Computed values

Formula	Symmetry	Case	Theory	D(E) averaged from about 0.4 eV below to about 0.4 eV above E_F [states/eV per atom]
AgPdLa2Sb4	P-4m2	Li_Pd defect, substitution level 1/4	PBEsol	0.470